[r2SCAN+rVV10] rutile RuO2(110) on a tetragonal NbP(101) substrate: work of separation = 2.83 J/m^2, shortest film–substrate distance = 1.67 Å, interfacial contact potential = 0.98 eV